Simulation summary

Formula & Case & Theory & Remark & Result \\
\hline
the aqueous oxidation of the Si-Ge bond of Si(GeH3)3-GeH3 (a cluster model of SiGe) by peracetic acid & 3 further explicit waters, etchant at 1 mol/L, one-step oxidation & ωB97M-V/C-PCM//B3LYP-D4 & this method missed its lab check; the change with temperature is unreliable; ωB97M-V's barriers for Ge and SiGe are far above those from measured etch rates & log10 of the Eyring rate per bond in s⁻¹ (80 °C, 1 mol/L of etchant) -9.2 \\
the aqueous cleavage of the Si-N bond of Si(NH2)3-NH2 (a cluster model of silicon nitride) by HCl & 3 further explicit waters, etchant at 1 mol/L, its parts already together, direct path with no adduct & DLPNO-CCSD(T)/CBS//B3LYP-D4 plus ωB97M-V/SMD solvation & this method missed its lab check; the change with temperature is unreliable; a lower path may exist; ωB97M-V's Si-N barriers are far below those from measured etch rates & log10 of the Eyring rate per bond in s⁻¹ (80 °C, 1 mol/L of preassociated etchant) 5.7 \\
Si(OH)$_{3}$–OSiH$_{3}$ + H$_{3}$O⁺(aq) (Si–O acid hydrolysis, SiO$_{2}$ cluster model) & 1 M etchant, 3 more waters treated explicitly, associative channel & LC-ωPBE-D3(BJ)/SMD//B3LYP-D4 & this method missed its lab check; the change with temperature is unreliable; probably too high, as the hydronium must stay beside the bond & log10 of the Eyring rate per bond in s⁻¹ (80 °C, 1 mol/L of etchant) -1.7; log10 of the Eyring rate per bond in s⁻¹ (160 °C, 1 mol/L of etchant) -0.9 \\
Y(OH)F(H$_{2}$O)–OY(OH)$_{2}$(H$_{2}$O) + H$_{3}$O⁺(aq) (Y–O acid hydrolysis, Y$_{2}$O$_{3}$ cluster model) & extra explicit H2O: 3, etchant: 1 mol/L, reaction type: hydrolysis & PBE0-D3(BJ)/SMD//B3LYP-D4 & this method missed its lab check; the change with temperature is unreliable; the metal has fewer neighbors than in many solids, so may react far more easily than its film; the metal may hold too few waters; ωB97M-V's barriers on metals are below measured ones; forms with a further bridge, which can be much lower, were left out & log10 of the Eyring rate per bond in s⁻¹ (80 °C, 1 mol/L of etchant) 6.0; log10 of the Eyring rate per bond in s⁻¹ (160 °C, 1 mol/L of etchant) 7.1 \\
reaction with liquid water that breaks the Sn–N bond in a Sn(OH)$_{3}$-NHSn(OH)$_{3}$ cluster representing the oxidized surface of tin nitride & microsolvated by 3 additional waters, hydrolysis in pure water & ωB97M-V/C-PCM//B3LYP-D4 & this method missed its lab check; the change with temperature is unreliable; the metal has fewer neighbors than in many solids, so may react far more easily than its film; the metal may hold too few waters; ωB97M-V's barriers on metals are below measured ones; forms with a further bridge, which can be much lower, were left out & log10 of the Eyring rate per bond in s⁻¹ (80 °C, in pure water) 5.1; log10 of the Eyring rate per bond in s⁻¹ (160 °C, in pure water) 6.6 \\
the aqueous oxidation of the Si-Ge bond of Si(OSiH3)2(GeH3)-GeH3 (a cluster model of SiGe under its native oxide) by peracetic acid & 3 further explicit waters, etchant at 1 mol/L, multistep oxidation & r2SCAN-D4/SMD//B3LYP-D4 & this method missed its lab check; the change with temperature is unreliable; ωB97M-V's barriers for Ge and SiGe are far above those from measured etch rates & log10 of the Eyring rate per bond in s⁻¹ (80 °C, 1 mol/L of etchant) 2.9 \\
aqueous hydrolysis of the Si-N bond of Si(NH$_{2}$)$_{2}$F-NHSiH$_{3}$ (Si3N4 cluster model) assisted by F⁻ & 1 M etchant, 3 more waters treated explicitly, associative channel & LC-ωPBE-D3(BJ)/SMD//B3LYP-D4 & this method missed its lab check; the change with temperature is unreliable; probably overstates the barrier, as another protonated group would leave first; ωB97M-V's Si-N barriers are far below those from measured etch rates & log10 of the Eyring rate per bond in s⁻¹ (80 °C, 1 mol/L of etchant) 1.4 \\
H$_{3}$O⁺-assisted Si–O scission of Si(NH$_{2}$)(OH)$_{2}$-OSiH$_{3}$ (SiON cluster model) by HF in water & associative mechanism, 3 additional explicit waters, preformed etchant complex at 1 mol/L & LC-ωPBE-D3(BJ)/SMD//B3LYP-D4 & this method missed its lab check; the change with temperature is unreliable; probably overstates the barrier, as another protonated group would leave first & log10 of the Eyring rate per bond in s⁻¹ (80 °C, 1 mol/L of preassociated etchant) 5.5 \\
aqueous reaction Si(OH)$_{2}$F-NHSiH$_{3}$ + HF + H$_{3}$O⁺ (Si–N cleavage, silicon nitride cluster model) & associative mechanism, 3 additional explicit waters, preformed etchant complex at 1 mol/L & ωB97M-V/C-PCM//B3LYP-D4 & this method missed its lab check; the change with temperature is unreliable; ωB97M-V's Si-N barriers are far below those from measured etch rates & log10 of the Eyring rate per bond in s⁻¹ (80 °C, 1 mol/L of preassociated etchant) 6.0 \\
the aqueous cleavage of the Si-O bond of Si(OH)3-OSiH3 (a cluster model of SiO2) by F⁻ & 3 further explicit waters, etchant at 1 mol/L, associative path & DLPNO-CCSD(T)/CBS//B3LYP-D4 plus ωB97M-V/SMD solvation & this method missed its lab check; the change with temperature is unreliable & log10 of the Eyring rate per bond in s⁻¹ (80 °C, 1 mol/L of etchant) 2.2 \\
wet-chemical Ge-H bond oxidation by aqueous H$_{2}$O$_{2}$ in a Ge(SiH$_{3}$)F$_{2}$-H cluster representing SiGe & multistep oxidation in 1 M etchant with 3 extra explicit solvent waters & LC-ωPBE-D3(BJ)/SMD//B3LYP-D4 & this method missed its lab check; the change with temperature is unreliable; ωB97M-V's barriers for Ge and SiGe are far above those from measured etch rates & log10 of the Eyring rate per bond in s⁻¹ (80 °C, 1 mol/L of etchant) -11.4 \\
aqueous-phase reaction of HF$_{2}$⁻ with SiH$_{2}$(OH)-Si(OH)$_{3}$ (Si cluster model) that breaks the Si-Si bond & 1 M etchant, 3 more waters treated explicitly, associative channel & LC-ωPBE-D3(BJ)/SMD//B3LYP-D4 & this method missed its lab check; the change with temperature is unreliable; B3LYP-D4 and ωB97M-V disagree, so the saddle may be misplaced & log10 of the Eyring rate per bond in s⁻¹ (80 °C, 1 mol/L of etchant) -5.0 \\
aqueous-phase hydrolysis of the Si-O linkage by water in the Si(OH)$_{2}$F-OSiH$_{3}$ cluster representing SiO$_{2}$ & 3 additional explicit water molecules, pure water, associative mechanism & LC-ωPBE-D3(BJ)/SMD//B3LYP-D4 & this method missed its lab check; the change with temperature is unreliable & log10 of the Eyring rate per bond in s⁻¹ (80 °C, in pure water) 3.3; log10 of the Eyring rate per bond in s⁻¹ (160 °C, in pure water) 3.5 \\
aqueous cleavage of the Si-H bond of Si(BH3⁻)(SiH3)(OH)-H (a cluster model of silicon with boron) by water & direct pathway with no adduct intermediate, in pure water, 3 extra water molecules treated explicitly & LC-ωPBE-D3(BJ)/SMD//B3LYP-D4 & this method missed its lab check; the change with temperature is unreliable & log10 of the Eyring rate per bond in s⁻¹ (80 °C, in pure water) -10.5; log10 of the Eyring rate per bond in s⁻¹ (160 °C, in pure water) -7.8 \\
aqueous reaction Si(NH$_{2}$)(OH)$_{2}$-NHSiH$_{3}$ + HF + H$_{3}$O⁺ (Si–N cleavage, silicon nitride cluster model) & associative mechanism, 3 additional explicit waters, preformed etchant complex at 1 mol/L & r2SCAN-D4/SMD//B3LYP-D4 & this method missed its lab check; the change with temperature is unreliable; probably overstates the barrier, as another protonated group would leave first; rough, as its top isn't a saddle; ωB97M-V's Si-N barriers are far below those from measured etch rates & log10 of the Eyring rate per bond in s⁻¹ (80 °C, 1 mol/L of preassociated etchant) 10.2 \\
aqueous cleavage of the Al-O bond of Al(OH)2(H2O)-OSi(OH)3 (a cluster model of a silicate of Al) by NH2OH (by its O) & 3 additional explicit H₂O, etchant at 1 mol L⁻¹, path starting with binding of the new group at the metal center & LC-ωPBE-D3(BJ)/SMD//B3LYP-D4 & this method missed its lab check; the change with temperature is unreliable; the metal has fewer neighbors than in many solids, so may react far more easily than its film; the metal may hold too few waters; ωB97M-V's barriers on metals are below measured ones; forms with a further bridge, which can be much lower, were left out & log10 of the Eyring rate per bond in s⁻¹ (80 °C, 1 mol/L of etchant) 4.5 \\
aqueous-phase reaction of SiH$_{2}$(OH)–OSiH$_{3}$ (HSQ cluster model) with HF plus H$_{3}$O⁺ that breaks the Si–O bond & associative mechanism, 3 additional explicit waters, preformed etchant complex at 1 mol/L & ωB97M-V/C-PCM//B3LYP-D4 & this method missed its lab check; the change with temperature is unreliable & log10 of the Eyring rate per bond in s⁻¹ (80 °C, 1 mol/L of preassociated etchant) 1.7 \\
oxidation of the germanium model compound Ge(GeH$_{3}$)F$_{2}$–GeH$_{3}$ at its Ge–Ge bond by the HO$_{2}$⁻ anion in water & multistep oxidation in 1 M etchant with 3 extra explicit solvent waters & LC-ωPBE-D3(BJ)/SMD//B3LYP-D4 & this method missed its lab check; the change with temperature is unreliable; ωB97M-V's barriers for Ge and SiGe are far above those from measured etch rates & log10 of the Eyring rate per bond in s⁻¹ (80 °C, 1 mol/L of etchant) -3.4 \\
the aqueous cleavage of the Ge-N bond of Ge(OH)3-NH2 (a cluster model of the oxidised surface of a nitride of Ge) by OH⁻ & 3 further explicit waters, etchant at 1 mol/L, associative path & ωB97M-V/C-PCM//B3LYP-D4 & this method missed its lab check; the change with temperature is unreliable & log10 of the Eyring rate per bond in s⁻¹ (80 °C, 1 mol/L of etchant) 8.1 \\
aqueous cleavage of the Ge-Ge bond of GeH3-GeH3 (a cluster model of germanium) by HF2⁻ & extra explicit H2O: 3, etchant: 1 mol/L, pathway: direct, no adduct & ωB97M-V/C-PCM//B3LYP-D4 & this method missed its lab check; the change with temperature is unreliable; rough, as its top isn't a saddle; ωB97M-V's barriers for Ge and SiGe are far above those from measured etch rates & log10 of the Eyring rate per bond in s⁻¹ (80 °C, 1 mol/L of etchant) -10.1 \\
aqueous wet-etch step in which two HF together break the Ga-N bond of the GaN model Ga(OH)$_{2}$(H$_{2}$O)-NHGa(OH)$_{2}$(H$_{2}$O) & with 3 extra waters treated explicitly, 1 mol L⁻¹ preassembled etchant, metal first coordinates the incoming group & LC-ωPBE-D3(BJ)/SMD//B3LYP-D4 & this method missed its lab check; the change with temperature is unreliable; rough, as its top isn't a saddle; the metal has fewer neighbors than in many solids, so may react far more easily than its film; the metal may hold too few waters; ωB97M-V's barriers on metals are below measured ones; forms with a further bridge, which can be much lower, were left out & log10 of the Eyring rate per bond in s⁻¹ (80 °C, 1 mol/L of preassociated etchant) 3.4 \\
aqueous cleavage of the Si-Cl bond of Si(OSiH3)2(OH)-Cl (a cluster model of SiO2 with leftover Cl) by HF & 1 M etchant, 3 more waters treated explicitly, associative channel & ωB97M-V/C-PCM//B3LYP-D4 & this method missed its lab check; the change with temperature is unreliable & log10 of the Eyring rate per bond in s⁻¹ (80 °C, 1 mol/L of etchant) 3.6 \\
HF-mediated Ge–Si bond scission in the SiGe model cluster GeH$_{2}$(OH)-SiH$_{3}$ in water & extra explicit H2O: 3, etchant: 1 mol/L, pathway: direct, no adduct & DLPNO-CCSD(T)/CBS//B3LYP-D4 plus ωB97M-V/SMD solvation & this method missed its lab check; the change with temperature is unreliable; ωB97M-V's barriers for Ge and SiGe are far above those from measured etch rates & log10 of the Eyring rate per bond in s⁻¹ (80 °C, 1 mol/L of etchant) -13.3 \\
cleavage of the Ge–F bond of [GeF$_{4}$-F]⁻ by OH⁻ in water & 1 M etchant, 3 more waters treated explicitly, associative channel & PBE0-D3(BJ)/SMD//B3LYP-D4 & this method missed its lab check; the change with temperature is unreliable; continuum solvation is poor at so high a charge & log10 of the Eyring rate per bond in s⁻¹ (80 °C, 1 mol/L of etchant) 4.2 \\
the aqueous cleavage of the Si-N bond of Si(NHSiH3)2F-NHSiH3 (a cluster model of silicon nitride) by water (helped by NH4⁺) & 3 further explicit waters, etchant at 1 mol/L, associative path & r2SCAN-D4/SMD//B3LYP-D4 & this method missed its lab check; the change with temperature is unreliable; ωB97M-V's Si-N barriers are far below those from measured etch rates & log10 of the Eyring rate per bond in s⁻¹ (80 °C, 1 mol/L of etchant) 1.9 \\
HF-mediated Si–O bond scission in the SiO$_{2}$ model cluster Si(OSiH$_{3}$)$_{2}$Cl-OSiH$_{3}$ in water & 1 M etchant, 3 more waters treated explicitly, associative channel & r2SCAN-D4/SMD//B3LYP-D4 & this method missed its lab check; the change with temperature is unreliable & log10 of the Eyring rate per bond in s⁻¹ (80 °C, 1 mol/L of etchant) 3.3 \\
cleavage of the Sn–O bond by aqueous HF$_{2}$⁻ in the Sn(OH)$_{3}$-OSn(OH)$_{3}$ cluster model of SnO$_{2}$ & 1 further explicit water, etchant at 1 mol/L, a path on which the metal first binds the new group & r2SCAN-D4/SMD//B3LYP-D4 & this method missed its lab check; the change with temperature is unreliable; the metal has fewer neighbors than in many solids, so may react far more easily than its film; the metal may hold too few waters; with so few waters the separated reactants lie too high, so the etchant seems too reactive; ωB97M-V's barriers on metals are below measured ones; forms with a further bridge, which can be much lower, were left out & log10 of the Eyring rate per bond in s⁻¹ (80 °C, 1 mol/L of etchant) 6.0 \\
water attack on the SiN_x model cluster Si(NH$_{2}$)$_{3}$-N(SiH$_{3}$)$_{2}$ in the aqueous phase with rupture of the Si–N bond & 3 additional explicit water molecules, pure water, associative mechanism & LC-ωPBE-D3(BJ)/SMD//B3LYP-D4 & this method missed its lab check; the change with temperature is unreliable; probably overstates the barrier, as another protonated group would leave first; ωB97M-V's Si-N barriers are far below those from measured etch rates & log10 of the Eyring rate per bond in s⁻¹ (80 °C, in pure water) -1.7; log10 of the Eyring rate per bond in s⁻¹ (160 °C, in pure water) 0.5 \\
the aqueous cleavage of the Si-Si bond of Si(OH)F2-SiH3 (a cluster model of silicon) by F⁻ & 3 further explicit waters, etchant at 1 mol/L, associative path & DLPNO-CCSD(T)/CBS//B3LYP-D4 plus ωB97M-V/SMD solvation & this method missed its lab check; the change with temperature is unreliable & log10 of the Eyring rate per bond in s⁻¹ (80 °C, 1 mol/L of etchant) 0.9 \\
H$_{2}$F$_{3}$⁻-induced Si–O bond scission in Si(CH$_{3}$)(OH)$_{2}$–OSiH$_{3}$ (low-k OSG cluster model) in aqueous solution & 1 M etchant, 3 more waters treated explicitly, associative channel & ωB97M-V/C-PCM//B3LYP-D4 & this method missed its lab check; the change with temperature is unreliable & log10 of the Eyring rate per bond in s⁻¹ (80 °C, 1 mol/L of etchant) 3.0 \\
aqueous cleavage of the Al-N bond of [Al(OH)3-NH2]⁻ (a cluster model of AlN in an alkali) by water & microsolvated by 3 additional waters, hydrolysis in pure water & DLPNO-CCSD(T)/CBS//B3LYP-D4 plus ωB97M-V/SMD solvation & this method missed its lab check; the change with temperature is unreliable; the metal has fewer neighbors than in many solids, so may react far more easily than its film; the metal may hold too few waters; ωB97M-V's barriers on metals are below measured ones & log10 of the Eyring rate per bond in s⁻¹ (80 °C, in pure water) 12.5; log10 of the Eyring rate per bond in s⁻¹ (160 °C, in pure water) 12.8 \\
H$_{3}$PO$_{4}$-mediated Si–N bond scission in the SiBN model cluster Si(OH)$_{3}$-NHBH$_{2}$ in water & extra explicit H2O: 3, etchant: 1 mol/L, pathway: direct, no adduct & r2SCAN-D4/SMD//B3LYP-D4 & this method missed its lab check; the change with temperature is unreliable; ωB97M-V's Si-N barriers are far below those from measured etch rates & log10 of the Eyring rate per bond in s⁻¹ (80 °C, 1 mol/L of etchant) -3.0; log10 of the Eyring rate per bond in s⁻¹ (160 °C, 1 mol/L of etchant) -2.0 \\